## Bi1 Na1 O6 Ti2 in No. 38
r²SCAN results
energy above competing phases: -2 meV/atom

## Li3Y2Co9O18 in C2/m
r²SCAN results
energy above competing phases: 6 meV/atom

## Be1 Ge1 Nb2 in No. 11
r²SCAN results
energy above competing phases: -42 meV/atom
states at Fermi level: 0.22 per eV per atom

## KBr2Cl in P21/m
r²SCAN+rVV10 results
energy above competing phases: 22 meV/atom

## Ag11 Yb3 in No. 38
r²SCAN results
energy above competing phases: 36 meV/atom
states at Fermi level: 0.60 per eV per atom

## Cl1 F6 P1 Sr1 in No. 129
r²SCAN results
energy above competing phases: 8 meV/atom

## Ir5 Ni1 in No. 187
r²SCAN+rVV10 results
energy above competing phases: 45 meV/atom
states at Fermi level: 0.89 per eV per atom

## C1 O5 Pb3 in No. 33
r²SCAN+rVV10 results
energy above competing phases: 9 meV/atom

## half-Heusler MgPtSb in No. 216
r²SCAN results
energy above competing phases: -101 meV/atom
states at Fermi level: 0.40 per eV per atom

## Ga2 Hg1 Se4 in No. 121
r²SCAN+rVV10 results
energy above competing phases: 14 meV/atom

## SrPd2H3 in Immm
r²SCAN results
energy above competing phases: 28 meV/atom
states at Fermi level: 0.14 per eV per atom

## HfTiH3 in R3m
r²SCAN results
energy above competing phases: 31 meV/atom
states at Fermi level: 0.39 per eV per atom